DFT results

formula & system & theory & remark & surface-normal component of the infrared intensity per cell [km/mol] \\
\hline
hydroxyl-terminated hexagonal La$_2$O$_3$(0001) with a surface OH density of 10.0 nm⁻² & band of the bend of OH bonded to three La (one mode per cell) at the reacting site after the step O-H* + SiMe3(NMe2) → O-SiMe3* + HNMe2, in-plane cell area of 1.2 nm² & rev-vdW-DF2 & not checked against measurements; one of several forms of this termination; the product may have lower forms & 3.1 \\
α-cristobalite SiO$_2$(101) slab bearing 4.9 single silanols (≡Si-OH) per square nanometer of surface & band of the umbrella of CH3 bonded to Si (3 modes per cell) at the reacting site before the step O-SiMe3* + SiH2(NEt2)2 → O-SiH2(NEt2)* + SiMe3(NEt2) (earlier: SiMe3(NMe2) binds at O-H and loses NMe2 as HNMe2), in-plane cell area of 1.6 nm² & rev-vdW-DF2 & not checked against measurements & 17 \\
otherwise unpassivated Si(001)-2×1 surface & band of the bend of SiH bonded to Ge and two Si (the lower in wavenumber of 2 such; one mode per cell) at the reacting site before the step H* + Cl* → HCl(g) (at the two atoms of one dimer (Si-H and Ge-Cl)), in-plane cell area of 2.4 nm² & rev-vdW-DF2 & not checked against measurements & 0.1 \\
a-InGaZnO$_4$ surface at a coverage of 6.9 OH/nm² & band of the Ga-O stretch of OH bonded to Ga (mixed with the bend of OH bonded to two Zn; the lower in wavenumber of 2 such; 2 modes per cell) at the reacting site before the step O-H* + HfCl4 → O-HfCl3* + HCl, in-plane cell area of 1.2 nm² & rev-vdW-DF2 & not checked against measurements; one small patch, and a learned potential made the glass & 12 \\
aminated m-HfO$_2$(001) carrying 3.8 μ2-NH$_2$ and 3.8 μ2-OH per nm² & band of the O-H stretch of hydrogen-bonded OH bonded to two Hf (3 modes per cell) at the reacting site before the step N-H* + MoO2Cl2 → N-MoO2Cl* + HCl, in-plane cell area of 1.1 nm² & DFT (PBEsol) & not checked against measurements & 3.7 \\
W(110) with no preadsorbed species & band of the bend of NH bonded to C and two W (mixed with the bend of CH bonded to two C and W; the lower in wavenumber of 2 such; 2 modes per cell) at the reacting site after the step aniline → NHPh* + H* (aniline dissociates at a bond to H), in-plane cell area of 1.1 nm² & DFT (PBEsol) & not checked against measurements; the product may have lower forms & 1.7 \\
anatase TiO$_2$(001) covered with terminal (on-top) OH at 4.7 per nm² & band of the bend of OH bonded to Ti (mixed with the torsion of OH bonded to Ti; the 3rd highest in wavenumber of 4 such; 2 modes per cell), in-plane cell area of 1.3 nm² & r2SCAN+rVV10 & not checked against measurements; the real surface's full reconstruction is left out & 1.7 \\
H/Ge(111) at 1 ML coverage (one H atop each surface Ge) & band of the symmetric Si-C stretch of CH3 bonded to Si (one mode per cell) at the reacting site after the step Ge-H* + SiMe3(NMe2) → Ge-SiMe3* + HNMe2, in-plane cell area of 1.2 nm² & r2SCAN+rVV10 & not checked against measurements; the product may have lower forms & 5.5 \\
Mo(110) with no preadsorbed species & band of the skeletal bend at N bonded to two C and two Mo (mixed with the antisymmetric Mo-N stretch of N bonded to two C and two Mo; the lower in wavenumber of 2 such; one mode per cell) at the reacting site after the step SiMe3(NMe2) → SiMe3* + NMe2*, in-plane cell area of 1.1 nm² & DFT (PBEsol) & not checked against measurements; the product may have lower forms & 0.0 \\
Ru(0001) with no preadsorbed species & band of the rock of CH2 bonded to C and three Ru (2 modes per cell) at the reacting site after the step ZnEt* → Zn* + Et* (earlier: ZnEt2 dissociates at its bond to Et), in-plane cell area of 1.0 nm² & DFT (PBEsol) & not checked against measurements; the product may have lower forms & 0.0 \\
OH-terminated α-Al$_2$O$_3$(0001) with 15.3 bridging OH nm⁻² & band of the Al-O stretch of OH bonded to two Al (one mode per cell) at the reacting site after the step O-HfCl3* + H2O → O-HfCl2(OH)* + HCl (earlier: HfCl4 binds at O-H and loses Cl as HCl), in-plane cell area of 1.4 nm² & rev-vdW-DF2 & not checked against measurements; the product may have lower forms; less sure, as it couples to atoms that were held & 3.9 \\
Al(111) with no preadsorbed species & band of the antisymmetric Al-N stretch of N bonded to two Al and two C (mixed with the skeletal bend at N bonded to two Al and two C; one mode per cell) at the reacting site before the step SiMe3* → SiMe2* + Me* (earlier: SiMe3(NMe2) dissociates at its bond to NMe2), in-plane cell area of 1.1 nm² & r2SCAN+rVV10 & not checked against measurements & 1.0 \\
β-Si$_3$N$_4$(0001) (NH$_2$: 6.0 nm⁻², NH: 6.0 nm⁻²) & band of the symmetric N-H stretch of hydrogen-bonded NH2 bonded to Ru and Si (one mode per cell) at the reacting site after the step Ru(chd)(CO)3 → Ru(chd)(CO)2* + CO (chd = 1,3-cyclohexadiene), in-plane cell area of 1.5 nm² & r2SCAN+rVV10 & not checked against measurements; the product may have lower forms & 12 \\
Si0.5Ge0.5(100), with OH on each dimer's Si and H on its Ge, on alternate sides of the row & band of the O-H stretch of OH bonded to Si (3 modes per cell) at the reacting site before the step O-H* + MoO2Cl2 → O-MoO2Cl* + HCl, 1.2 nm² cell & r2SCAN+rVV10 & not checked against measurements; one random arrangement of the alloy & 47 \\
GaN(10$\bar{1}$0) fully covered with Ga–NH$_2$ and N–H groups (one adsorbate per top-layer Ga or N) & band of the bend of NH bonded to Ga and Si (the higher in wavenumber of 2 such; one mode per cell) at the reacting site after the step N-H* + SiMe3(NMe2) → N-SiMe3* + HNMe2, in-plane cell area of 1.0 nm² & r2SCAN+rVV10 & not checked against measurements; the product may have lower forms & 33 \\
zinc-blende ZnS(110), with one H2S for each top Zn, a third of them split into SH and H & band of the S-H stretch of weakly hydrogen-bonded SH2 bonded to Zn (one mode per cell) at the reacting site after the step S-H* + HfCl4 → S-HfCl3* + HCl, 1.2 nm² cell & r2SCAN+rVV10 & not checked against measurements; the product may have lower forms & 1.1 \\
fluorinated MgO(111), with 13.1 bridging F per nm² & band of the antisymmetric Mg-F stretch of F bonded to three Mg (mixed with the Mg-F stretch of F bonded to three Mg; motion of the slab's own bonds; 15 modes per cell), in-plane cell area of 0.9 nm² & r2SCAN+rVV10 & not checked against measurements & 0.0 \\